Simulation summary

crystal & space group & case & functional & remark & result \\
\hline
Gd$_{3}$CeO$_{4}$ & Amm2, #38 & - & HSEsol & - & highest spin magnetic moment among all atomic sites 7.053 μ_B \\
HfGe$_{2}$Si$_{3}$N$_{8}$ & C2, #5 & ε$_{biax}$ = -3% in the (001) plane, all other strains zero & rSCAN & doubtful & m$_{h}$* (harmonic average over directions) 1.433 m₀ \\
CaCrMoO6 & P312 & on the lattice of CaTiMoO6 & DFT (PBEsol) & - & mean nearest-neighbour distance 1.961 Å; ⟨d$_{NN}$⟩ (Cr site, 6-fold coordination) 1.904 Å \\
MoSeTe & - & 2D form & HSE06 hybrid DFT & doubtful & electron affinity (EA) 3.97 eV \\